Simulation summary

At the GGA-PBEsol level, NaTlCdTe2 (C2/m, No. 12) shows a length of lattice vector a of 17.50 Å, a length of lattice vector b of 4.769 Å, a lattice constant c of 8.853 Å, a density of 6.142 g/cm3, a mean NN distance of 2.984 Å and a β angle of the conventional unit cell of 119.4 deg.
According to r²SCAN, B2AsSb (R3m, No. 160) (+2.4% biaxial strain in the (0001) plane) has a relative change in the (0001) interplanar spacing of -0.560 %.